Simulation summary

Crystal & Symmetry & Case & Theory & Result \\
\hline
Hf2IrPt & Cmcm & - & DFT-r2SCAN & volume-normalized absorption cross section of a small nanosphere in water (400–700 nm) 14 μm²/μm³; volume-normalized absorption cross section of a small nanosphere in water (700–1350 nm) 5.1 μm²/μm³ \\
tetragonal Nb$_3$Rh$_2$Pt & No. 123 & - & DFT-r2SCAN & optical dielectric constant (real part, 633 nm) -4.4; dielectric loss factor ε″ at 633 nm wavelength 36 \\
tetragonal CaMnIn$_5$ & No. 123 & - & DFT-r2SCAN & Mn–In nearest-neighbor distance 2.83 angstrom; In–In nearest-neighbor distance 3.09 angstrom; Ca–In nearest-neighbor distance 3.27 angstrom \\
orthorhombic MnRu$_6$Si$_5$ & No. 65 & Ru-99 Mossbauer data & DFT-r2SCAN & ⟨δ⟩ relative to Ru metal -0.42 mm/s \\
double perovskite Sr$_2$YbSbO$_6$ & - & - & DFT-r2SCAN & Sb–O nearest-neighbor distance 1.99 angstrom; Yb–O nearest-neighbor distance 2.19 angstrom; Sr–O nearest-neighbor distance 2.54 angstrom \\
hexagonal Lu$_2$Ni$_{12}$As$_7$ & No. 174 & - & DFT-r2SCAN & volume per atom 13.3 Å³/atom \\
monoclinic Na$_3$LaU$_2$Te$_6$ & No. 12 & - & r²SCAN+rVV10 & m$_e$* along b 0.41 m₀; electron effective mass perpendicular to the bc plane 0.46 m₀; effective electron mass in the c direction 0.61 m₀ \\
monoclinic MnFe$_5$ & No. 8 & - & DFT-r2SCAN & log-log slope of magnetic moment versus volume 0.43; B 151 GPa \\
rhombohedral Mn$_2$Se$_3$ & No. 166 & - & r²SCAN+rVV10 & avg. Bader charge (Mn) 1.16 e; avg. Bader charge (Se) -0.77 e \\
tetragonal TlBC$_4$N$_4$ & No. 88 & - & DFT-r2SCAN & C 2p PDOS per atom integrated over occupied states 2.5; occupied C 2p band center relative to the valence band maximum -2.92 eV; N 2p PDOS per atom integrated over occupied states 3.5; occupied N 2p band center relative to the valence band maximum -1.96 eV \\
rhombohedral Y$_2$Co$_2$O$_7$ & No. 148 & - & DFT-HSE06 & calculated lowest direct bandgap 1.97 eV \\
tetragonal Cs$_3$AgF$_6$ & No. 139 & - & r²SCAN shifted to the HSE06 gap & calculated absorption threshold measured from the band-gap energy 0.30 eV; optical absorption edge at 10 μm⁻¹ (direct transitions only) 4.72 eV; α at 589 nm (direct transitions only) 0.00 per μm; ideal PCE at 0.5 μm absorber thickness (direct transitions only) 11.7 % \\
Cs2TlBi & P21/m & - & r²SCAN+rVV10 & avg. Bader charge (Cs) 0.67 e; avg. Bader charge (Tl) -0.27 e; avg. Bader charge (Bi) -1.08 e \\
monoclinic Na$_3$U$_2$NpS$_6$ & No. 12 & - & DFT-r2SCAN & avg. Bader charge (Na) 0.87 e; avg. Bader charge (U) 1.91 e; avg. Bader charge (Np) 1.84 e; avg. Bader charge (S) -1.38 e \\
CuScSnSe3 & P21/m & - & DFT-r2SCAN & V$_{zz}$(Cu) 1.53 ×10²¹ V/m²; η$_Q$(Cu) 0.29; magnitude of e²qQ/h at the Cu site 8.16 MHz; highest NQR transition frequency for Cu 4.14 MHz; V$_{zz}$(Sc) -1.14 ×10²¹ V/m²; η$_Q$(Sc) 0.35 \\
kaolinite Al$_2$Si$_2$O$_5$(OH)$_4$ & - & - & r²SCAN + spin-orbit coupling & SOC-induced valence-band spin splitting 1 meV; spin splitting of the conduction band 0.00 meV \\
orthorhombic Y$_2$Pd$_2$Sn & No. 71 & - & DFT-r2SCAN & unscreened free-electron (Drude) plasma energy 3.17 eV; minimum unscreened plasma energy over polarizations 2.19 eV; energy of the lowest plasmon mode 12.94 eV; Q$_{LSP}$ (−ε′/ε″) at 633 nm 0.32; solar absorptivity of the opaque material 46 %; T$_{vis}$ of a 10 nm film 34 % \\
monoclinic Mn$_4$Sb$_3$ & No. 12 & - & DFT-r2SCAN & density of states at the Fermi energy including spin-orbit interaction 0.40 per eV per atom \\
orthorhombic YCo$_2$Zn$_5$ & No. 71 & - & DFT-r2SCAN & bandwidth of hyperbolic dispersion 0.00 eV; average interband contribution to Im(ε) in the 800–2500 nm range 53 \\
orthorhombic CuHfSnS$_3$ & No. 51 & - & r²SCAN+rVV10 & Cu–S nearest-neighbor distance 2.28 angstrom; Hf–S nearest-neighbor distance 2.54 angstrom; Sn–S nearest-neighbor distance 2.74 angstrom \\
triclinic KNpH$_2$F$_8$ & No. 2 & - & r²SCAN+rVV10 & volume per atom 13.9 Å³/atom \\
SrPdAgSi2 & I-4m2 & - & DFT-r2SCAN & V$_{zz}$(Sr) 0.61 ×10²¹ V/m²; η$_Q$(Sr) 0.00; magnitude of e²qQ/h at the Sr site 4.48 MHz; highest NQR transition frequency for Sr 0.747 MHz; V$_{zz}$(Pd) 1.98 ×10²¹ V/m²; η$_Q$(Pd) 0.00 \\
tetragonal ZrSe$_2$ & No. 87 & - & r²SCAN+rVV10 & volume per atom 30.2 Å³/atom \\
hexagonal CaCu$_2$ & No. 191 & - & DFT-r2SCAN & interband contribution to ε$_2$ at 3 eV 8.5; interband contribution to ε$_2$ at 5 eV 3.5 \\